Within DFT-HSE06, LaLuS$_3$ in Pnma is found to have a computed lowest direct band-gap energy E$_{dir}$ of 3.493 eV.
Pd6NiBi in P4/mmm (+1% uniaxial strain along [001]) was studied in DFT (LDA), where its mean density of states in a window of roughly ±0.2 eV centred on E$_F$ equals 1.450 states/eV per atom, its spin polarization near E$_F$ equals -35.64 %, its largest local magnetic moment (spin contribution) equals 0.561 Bohr magnetons, its MAE (positive for easy axis) equals -0.042 meV per atom, its K$_{MCA}$ (> 0 for an easy axis) equals -0.460 MJ/m³ and its orbital magnetic moment of the most magnetic element equals 0.072 Bohr magnetons.
TiSi$_2$O$_6$ in C2 ([001], [010] shear strain component = +1.8%) was studied in rSCAN (remark: doubtful), where its conduction-band effective mass equals 6.59 m_0.
Within GW (G₀W₀@r²SCAN), SiSn in P-3m1 (remark: doubtful) is found to have a computed VBM–CBM gap of 0.77 eV.
Within G0W0+BSE, gallium(II) selenide in Pnnm is found to have a median optical transition energy of 3.987 eV.
Within rVV10, C8H8N2O2 in C2/c is found to have a computed VBM–CBM gap of 2.37 eV.
Within DFT-PBEsol, HfTa$_2$W$_8$ in C2/m (uniaxial [001] strain of +1.5%) is found to have a mean density of states in a window of roughly ±0.4 eV centred on E$_F$ of 0.509 states/eV per atom, a total energy per atom referenced to zero strain of 3.083 meV per atom and a uniaxial stress (tension positive) of 4.130 GPa.
magnesium metagermanate in R32 was studied in DFT-HSE06, where its enthalpy of formation equals -2.14 eV atom⁻¹. When MgGeO3 (phase not stated) is measured, the formation enthalpy is -1208.3 kJ/mol, or -2.5046 eV/atom (298 K).
PuAl3 in Pm-3m was studied in DFT-HSE06 (remark: not the ground state), where its mean density of states in a window of roughly ±0.2 eV centred on E$_F$ equals 0.931 states/eV per atom, its spin polarization near E$_F$ equals 59.87 %, its elastic stiffness constant C$_{44}$ equals 61.82 GPa and its largest local magnetic moment (spin contribution) equals 4.838 Bohr magnetons.
Within PET-OMat-S (machine-learned potential), CoNi$_2$Ge$_4$ in R$\bar{3}$m (remark: without LO-TO splitting) is found to have a top zone-centre optical mode of 278 1/cm.
Sr$_2$CaSe$_3$ in Cmcm ([001], [010] shear strain component = +2.25%) was studied in SevenNet-0+D3(BJ) (machine-learned potential), where its total energy per atom referenced to zero strain equals 1.067 meV per atom and its σ$_{shear}$ equals 0.528 GPa.
SrMg$_2$Bi$_2$O$_8$ in R$\bar{3}$ was studied in DFT-r2SCAN, where its enthalpy of formation equals -1.78 eV atom⁻¹.